According to r2SCAN+rVV10, AgMgPS$_{4}$ (Pna2$_{1}$, No. 33) has a ρ of 3.23 g/cc, an energy relative to competing phases of 36 meV per atom and a cohesive energy (E$_{coh}$) of 3.63 eV atom⁻¹.

According to r2SCAN+rVV10, Cl$_{6}$LiMgRb$_{3}$ (R-3c, No. 167) has a magnetization M of 0.0 Bohr magnetons per atom.

At the r2SCAN+rVV10 level, HgIn$_{2}$P$_{4}$Sn (I-42m, No. 121) shows a formation energy from the elements of -0.2 eV atom⁻¹.

According to r2SCAN+rVV10, LaLuSe$_{3}$ (P2$_{1}$/m, No. 11) has a ρ of 6.82 g/cc, an energy relative to competing phases of 8 meV per atom and a cohesive energy (E$_{coh}$) of 5.61 eV atom⁻¹.

According to r2SCAN+rVV10, InO$_{8}$Pa$_{3}$ (R-3m, No. 166) has a magnetization M of 0.0 Bohr magnetons per atom.

According to r²SCAN, HfPd$_{3}$Zr$_{2}$ (P4mm, No. 99) has a V/N of 18 Å³ per atom.

According to r²SCAN, La7PmBi7IO32 (P1) has a bulk modulus of 116 GPa.

According to r²SCAN, the Ga$_{4}$O$_{8}$Sn (20-1) surface (C2/m, No. 12) has an E$_{surf}$ of 0.8 J m⁻².

According to r2SCAN+rVV10, Ca$_{3}$GeS$_{2}$Se$_{2}$ (Cm, No. 8) has an elastic shear modulus of 32 GPa and an elastic modulus of 80 GPa.

At the r²SCAN level, the Ge$_{3}$Zr$_{2}$ (001) surface (Pmmn, No. 59) shows an E$_{vac}$ − E$_{F}$ of 5.2 eV.

At the r²SCAN level, EuF$_{36}$Ga$_{8}$HfIn$_{2}$ (C2, No. 5) shows a formation energy from the elements of -3.0 eV atom⁻¹.

At the PBEsol level, Al$_{8}$Ni$_{6}$Pt$_{4}$TiZn (I4/mmm, No. 139) shows an elastic shear modulus of 77 GPa and an elastic modulus of 204 GPa.